We ran r²SCAN+rVV10 on InGaSe3 in R3m and found that its magnetic moment is 0.0 Bohr magnetons per atom.
We ran r2SCAN on intermetallic Hf₂Zr₃Pt₃ in P6₃/mcm, no. 193 and found that its magnetic moment is 0.0 Bohr magnetons per atom.
We ran r2SCAN on intermetallic Cs₃KSn in I-43m, no. 217 (remark: the magnetic order is undecided) and found that its magnetic moment is 0.0 Bohr magnetons per atom.
We ran PBEsol on Cs6ZnTl6Sn6 in R-3 and found that its magnetic moment is 0.0 Bohr magnetons per atom.
We ran r²SCAN+rVV10 on CsSbTe₄ in P2₁/c, no. 14 and found that its magnetic moment is 0.0 Bohr magnetons per atom.
When VIrGe in F-43m is calculated with r²SCAN+rVV10, the magnetic moment is 0.0 Bohr magnetons per atom.
When barium lanthanum oxide (BaLa₂O₄) in Fd-3m, no. 227 is calculated with HSE06, the magnetic moment is 0.0 Bohr magnetons per atom.
We ran r2SCAN on La3YGa4O12 in R3c and found that its magnetic moment is 0.0 Bohr magnetons per atom.
When AlC₂P in P-4m2, no. 115 is calculated with r2SCAN, the magnetic moment is 0.0 Bohr magnetons per atom.
When intermetallic Ra₃ThHg₄ in P4/mmm, no. 123 is calculated with PBEsol, the magnetic moment is 0.0 Bohr magnetons per atom.
We ran r²SCAN+U on AlWO4 in Pmn21 and found that its magnetic moment is 0.0 Bohr magnetons per atom.
When BiGeO₄ in P2/c, no. 13 is calculated with r²SCAN+rVV10, the magnetic moment is 0.0 Bohr magnetons per atom.
We ran r2SCAN on intermetallic CoNi₄Be₈ in I4/mmm, no. 139 (remark: the magnetic order is undecided) and found that its magnetic moment is 0.1 Bohr magnetons per atom.
When geikielite (MgTiO3) in R-3 is calculated with r²SCAN+U, the magnetic moment is 0.0 Bohr magnetons per atom.
We ran optB86b-vdW on HgPoS₂ in R-3m, no. 166 and found that its magnetic moment is 0.0 Bohr magnetons per atom.
We ran r²SCAN+U on Be₄Ti₅B₈O₂₆ in I-4, no. 82 and found that its magnetic moment is 0.0 Bohr magnetons per atom.